intermetallic MgAg2Bi [P4/mmm, #123] | r2SCAN | ρ × λ (worst axis): 29.8 ×10⁻¹⁶ Ω m²